Within r²SCAN+rVV10, the reaction MoCl5 → MoCl4* + Cl* at a full inhibitor layer of diethyl disulfide (bound by Et2S2 → 2 C2H5S*; 2.8 per nm²) on clean TiN(100) (surface cell area 1.78 nm²) is found to have a net Bader charge of the reacting Ti atom at the TS of 1.98 e, a net Bader charge of the reacting Mo atom at the TS of 1.70 e and a net Bader charge of the reacting Cl atom at the TS of -0.62 e.